Simulation summary

compound	space group	system	theory	result
W2MoSiC4	#156	-	PET-OMat-S (machine-learned potential)	formation energy 0.38 eV per atom
MgCd2SSe2	#36	-	PBEsol	electron effective mass 0.14 electron masses
K4H4TeS3	P1	-	r2SCAN	bulk modulus 16 GPa
B2 nickel monoaluminide	-	shear strain of +4.5% between the [001] and [110] directions	PBEsol	lowest optical phonon at the zone centre (negative if imaginary) 272.6 cm⁻¹